DFT results

BiBa₂KO in P4/mmm | mTASK | computed bandgap energy 1.5 eV
AlYN₂ in P3m1, uniaxial [11̄00] strain of -3% | MVS | computed bandgap energy 2.4 eV
AuKP₂ in Cm | PBEsol | computed bandgap energy 0.1 eV
AuPdBa₂P₂ in P6̄m2, P = 4 GPa | HSE06 | computed bandgap energy 0.0 eV
Ca3Al3Si2NbO14 in P321 | r²SCANh | computed bandgap energy 5.4 eV
TlKO₂ in P3̄m1, cell parameters taken from KInO₂ | HSE06 | computed bandgap energy 2.4 eV
ordered Sn₀.₂Ge₀.₈Se₀.₈Te₀.₂ in R3m, (0001) plane strained biaxially by +1.5%, remaining dimensions unchanged | LDA | computed bandgap energy 0.3 eV
epsilon-tricobalt nitride, uniaxial [0001] strain of +1.5% | LDA | computed bandgap energy 0.0 eV
ordered BeCdZn₀.₅Hg₀.₅S₃ in Cm | DD-r²SCANH | computed bandgap energy 2.8 eV
Ru₂Mo₂CN in Imm2 | HSE12s+SOC | computed bandgap energy 0.0 eV
CuAuRb₂Se₂ in C2/m, uniaxial [001] strain of +2% | HSE06 | computed bandgap energy 2.4 eV
RhMo in P4/mmm | PBEsol | computed bandgap energy 0.0 eV [measured: RhMo (phase not stated): band gap 0 eV (a metal, no gap)]
GaAu₂Sb in R3m | HISS+SOC | computed bandgap energy 0.0 eV
Al₂Pt₃Mo in P4/mmm, cell parameters taken from MoRu₃Al₂ | HSE12s | computed bandgap energy 0.0 eV
chalcopyrite cadmium tin phosphide, +2.25% shear deformation between [001] and [100] | HSE06 | computed bandgap energy 1.1 eV [measured: unstrained CdSnP2 (chalcopyrite, I-42d): band gap 1.17 eV (direct, lowest interband transition A)]
GaInZrY in F4̄3m | HSE06 | computed bandgap energy 0.0 eV